RbGaPH (P3m1) / r²SCAN / heat capacity per unit mass at constant volume and 298 K: 0.405 J/g·K
BiGdO₄ (P2₁/c) / r²SCAN / average volume per atom: 13.8 Å3/atom
LuSBr (Pmmn) / r2SCAN+rVV10 / computed energy band gap: 3.11 eV
Cd₂SeS (P3m1) / r2SCAN and r2SCAN+rVV10 / εs: 9.2
Hf₂Ba₃S₇ (I4/mmm), p-type carriers / r2SCAN+SOC (remark: The undoped crystal's own electrons and holes change the coefficient by 10 μV/K or more up to 10¹⁸ per cm³ at 900 K, and the second set's often at heavier doping and lower temperature too. Those values hang on the gap, and on giving electrons and holes the same relaxation time. r2SCAN usually makes a gap too narrow. HSE06 gives these bands a gap of 1.49 eV) / thermopower at 300 K for a doping level of 1e+18 cm⁻³: 566 μV K⁻¹ / thermopower at 300 K for a doping level of 1e+19 cm⁻³: 369 μV K⁻¹ / thermopower at 300 K for a doping level of 1e+20 cm⁻³: 186 μV K⁻¹ / thermopower at 300 K for a doping level of 1e+21 cm⁻³: 96 μV K⁻¹
Sn2SeS (Pmn21) / r²SCAN / n (E ∥ a): 3.855 / n (E ∥ b): 3.680 / refractive index nc (E ∥ c): 3.590
CaCd2Sb2 (P-3m1) / r2SCAN+SOC (remark: The undoped crystal's own electrons and holes change the coefficient by 10 μV/K or more up to 10¹⁸ per cm³ at 600 K and up to 10¹⁹ at 900 K, and the second set's often at heavier doping and lower temperature too. Those values, of which some even have their sign reversed, hang on the gap, and on giving electrons and holes the same relaxation time. r2SCAN usually makes a gap too narrow. HSE06 gives these bands a gap of 0.56 eV) / intrinsic electrical conductivity in the a direction divided by the relaxation time at 300 K: 0.0016 ×10¹⁸ per Ω m s / intrinsic electrical conductivity in the a direction divided by the relaxation time at 600 K: 0.15 ×10¹⁸ per Ω m s / intrinsic electrical conductivity in the a direction divided by the relaxation time at 900 K: 0.99 ×10¹⁸ per Ω m s / σc/τ (undoped, 300 K): 0.00032 ×10¹⁸ per Ω m s / σc/τ (undoped, 600 K): 0.050 ×10¹⁸ per Ω m s / σc/τ (undoped, 900 K): 0.41 ×10¹⁸ per Ω m s
V₅Te₄ (C2/m) / r²SCAN / averaged V self-IFC: 127 N/m / averaged Te self-IFC: 118 N/m